DFT results

When Sc8TaSbS4 [Amm2] is calculated with r²SCAN (remark: doubtful: the cell and its end members may not have kept one structure), the formation energy referenced to the Cmcm phases of Sc$_4$SbS$_2$ and Sc$_4$TaS$_2$ is -16.68 meV atom⁻¹.